{"compound": "clean TiN(100)", "system": "hexafluoroacetylacetone (enol) adsorbed, cell footprint 1.16 nm²", "method": "optB88-vdW//r2SCAN+rVV10", "remark": "not checked against measurements", "non-dissociative adsorption energy (negative if bound) [eV]": -3.03}
{"compound": "amorphous Al₂O₃ surface with an OH density of 7.2 nm⁻²", "system": "(1-ethyl-1,4-cyclohexadiene)(ethylbenzene)ruthenium adsorbed, cell footprint 1.11 nm²", "method": "r2SCAN+rVV10", "remark": "not checked against measurements; one patch of a glass that a learned potential made; the slab has a lower form", "non-dissociative adsorption energy (negative if bound) [eV]": -1.22}
{"compound": "clean Ru(0001)", "system": "(cyclopentadienyl)tris(dimethylamido)hafnium adsorbed on a full inhibitor layer of trichloro(propyl)silane (bound by Si(nPr)Cl3 → SiC3H7Cl* + 2 Cl*; 1.3 per nm²), less one molecule per cell,, cell footprint 1.57 nm²", "method": "rev-vdW-DF2//r2SCAN+rVV10", "remark": "not checked against measurements; the inhibitors move aside, over an unknown barrier", "non-dissociative adsorption energy (negative if bound) [eV]": -2.96}
{"compound": "bare W(110)", "system": "MoCl5 adsorbed on a full inhibitor layer of HCOOH (bound by HCOOH → CHO2* + ½ H2; 7.4 per nm²), 1.48 nm² cell", "method": "optB88-vdW//r2SCAN+rVV10", "remark": "not checked against measurements", "non-dissociative adsorption energy (negative if bound) [eV]": -1.89}
{"compound": "SiOCH model surface of methylated a-SiO₂ (2.8 Si-CH₃/nm², 1.4 OH/nm²)", "system": "bis(ethylcyclopentadienyl)ruthenium adsorbed on a full inhibitor layer of (tert-butyl)(dimethylamino)dimethylsilane (bound by SiMe2(tBu)(NMe2) + H* → SiC6H15* + C2H7N; 0.7 per nm²), cell footprint 1.45 nm²", "method": "optB88-vdW//r2SCAN+rVV10", "remark": "not checked against measurements; one patch of a glass that a learned potential made; the slab may have a lower form", "non-dissociative adsorption energy (negative if bound) [eV]": -1.09}
{"compound": "clean Mo(110)", "system": "N,N-dimethylaniline adsorbed, cell footprint 1.12 nm²", "method": "r2SCAN+rVV10", "non-dissociative adsorption energy (negative if bound) [eV]": -3.58}
{"compound": "amorphous Si₃N₄ surface with 4.3 F atoms and 4.3 NH groups per nm²", "system": "aniline adsorbed, cell footprint 1.16 nm²", "method": "optB88-vdW//r2SCAN+rVV10", "remark": "not checked against measurements; one patch of a glass that a learned potential made; the slab has a lower form", "non-dissociative adsorption energy (negative if bound) [eV]": -0.98}
{"compound": "amorphous HfO2 with 6.7 OH per nm²", "system": "tetrakis(dimethylamido)hafnium adsorbed on a full inhibitor layer of methoxytrimethylsilane (bound by SiMe3(OMe) + H* → SiC3H9* + CH4O; 2.5 per nm²), less one molecule per cell,, 1.19 nm² cell", "method": "HSE06-D3(BJ)//r2SCAN+rVV10", "remark": "not checked against measurements; one patch of a glass that a learned potential made", "non-dissociative adsorption energy (negative if bound) [eV]": -1.19}